Computed values

compound  case  functional  remark  result
amorphous In-Ga-Zn oxide (In:Ga:Zn = 3:1:1)  O atom (of a hydroxyl; neighbours Zn at 1.97 Å (which has 4 O), Ga at 2.07 Å (5 O), Ga at 2.11 Å (5 O); H at 0.978 Å; 0.98 Å from the defect) at an O vacancy holding two H (charge +2; as one H on metal and a hydroxyl; the missing O was bonded to 1 In and 3 Zn; nearest metals In at 2.0 Å, Zn at 2.1 Å, Zn at 2.3 Å, Zn at 2.8 Å and Zn at 3.1 Å)  r2SCAN ΔSCF  a learned potential made the glass; without the cell's charged background, about 0.2 eV higher per unit of positive charge  ΔBE(O 1s) relative to the O mean in the defect-free film 1.79 eV
SiO2 on Si(001) (model 3)  O atom (bonded to 1 Si at 1.53 Å; 0.0 Å from the defect's centre; 5.5 Å into the amorphous SiO2 from the interface) at an O dangling bond (backed by one Si) (charge -1; 5.5 Å into the amorphous SiO2 from the interface) in a stack  HSE06 ΔSCF  atoms' shifts narrowly missed their lab check; one small model of the interface  O 1s BE shift vs. the same atom without the defect -5.24 eV